First-principles data

We ran DFT-r2SCAN on an isolated [2-1-10] wire in vacuum, 0.81 nm in diameter, of Ta2N [P-3m1, No. 164] (12 atoms per repeat, as Ta8N4) (remark: magnetic here, unlike the bulk, perhaps spuriously) and found that its largest atomic moment, m_max is 0.45 μ_B, its lowest site magnetic moment (largest moment taken as positive) is -0.32 μ_B and its sum of local magnetic moments per 12-atom cell is 0.01 μ_B.
When decohesion between adjacent (100) planes in SiC [F-43m, No. 216] (cut between atomic planes 1.09 Å apart, with Si outermost on one side and C on the other) is calculated with DFT-r2SCAN, the maximum local magnetic moment at a rigid opening of 0.8 Å is 0.14 μ_B, the maximum local magnetic moment at a rigid opening of 1.4 Å is 0.20 μ_B, the maximum local magnetic moment at a rigid opening of 1.9 Å is 0.52 μ_B, the maximum local magnetic moment at a rigid opening of 2.6 Å is 0.56 μ_B and the maximum local magnetic moment at a rigid opening of 3.6 Å is 0.57 μ_B.
We ran DFT-r2SCAN on (100) cleavage with Rh replacing Mo atoms at the fracture plane in Mo [Im-3m, No. 229] (2.52 Rh per nm² or 1 per 4 primitive cells of the plane, neutral cell, cut between atomic planes 1.58 Å apart) (remark: r2SCAN probably overstates the clean faces' magnetism) and found that its maximum local magnetic moment at a rigid opening of 2.2 Å is 0.62 μ_B and its largest site magnetic moment with the two halves moved rigidly far apart is 0.69 μ_B.
When an isolated [0001] wire in vacuum, 0.44 nm in diameter, of Ti [P63/mmc, No. 194] (4 atoms per repeat) is calculated with RPBE on rescaled r2SCAN geometries (remark: a lower magnetic state may have been missed; another spin state competes), the largest atomic moment, m_max is 0.53 μ_B, the lowest site magnetic moment (largest moment taken as positive) is 0.04 μ_B and the sum of local magnetic moments per 4-atom cell is 1.63 μ_B.
We ran RPBE on rescaled r2SCAN geometries on a free-standing 1.32 nm diameter [111] nanowire of CoSi [P213] (98 atoms per repeat, as Co49Si49) and found that its largest atomic moment, m_max is 1.21 μ_B, its lowest site magnetic moment (largest moment taken as positive) is -0.18 μ_B and its sum of local magnetic moments per 98-atom cell is 15.08 μ_B.
We ran PBEsol on rescaled r2SCAN geometries on an isolated [0001] wire in vacuum, 2.05 nm in diameter, of MoP [P-6m2, No. 187] (73 atoms per repeat, as Mo37P36) (remark: functionals differ widely on its moments; its moments gain little, and may vanish with more k-points) and found that its largest atomic moment, m_max is 0.00 μ_B.
When a suspended (100)-oriented film, 1.24 nm in thickness, of CoSi2 [Fm-3m, No. 225] (9 atomic layers, both faces Si-terminated, with 7.1 O atoms/nm² adsorbed in an ordered layer on the top face) is calculated with RPBE on rescaled r2SCAN geometries, the largest atomic moment, m_max is 0.25 μ_B, the lowest site magnetic moment (largest moment taken as positive) is 0.00 μ_B and the sum of local magnetic moments per 15-atom cell is 0.42 μ_B.
We ran PBEsol on rescaled r2SCAN geometries on an isolated [010] wire in vacuum, 1.36 nm in diameter, of TiSi [Pnma, No. 62] (36 atoms per repeat, as Ti18Si18) (remark: functionals differ widely on its moments) and found that its largest atomic moment, m_max is 0.48 μ_B, its lowest site magnetic moment (largest moment taken as positive) is -0.02 μ_B and its sum of local magnetic moments per 36-atom cell is 1.15 μ_B.